Q: What does BEEF-vdW, on RPBE's structures give for the L12 AgAu3 (111) surface (Pm-3m) (slab: large)?
A: The BEEF-vdW adsorption energy of COOH is 0.05 eV, the BEEF-vdW adsorption energy of HCOO is -0.29 eV and the E_ads(COOH) − E_ads(HCOO) (BEEF-vdW) is 0.35 eV.